formula  symmetry  system  functional  remark  net p spin on the atom (in its PAW sphere) [electrons]
zircon (ZrSiO4)  -  Al incorporated on the Si sublattice complexed with the H interstitial, charge -1, spin 1/2, about C1 symmetry, nucleus: O with 1 H at 0.98 Å, 1 Al at 1.78 Å and 2 Zr at 2.25 to 2.35 Å, 2.25 Å from the atom with the most spin  HSE06 hybrid DFT  this charge is never the stable one  -0.001
monoclinic HfO2  P2_1/c  Sn incorporated on the Hf sublattice complexed with the N interstitial, charge +2, spin 1/2, about C1 symmetry, nucleus: N with 2 O at 1.34 to 1.37 Å and 4 Hf at 2.38 to 2.94 Å, part of the defect and with the most spin  HSE06 hybrid DFT  -  0.497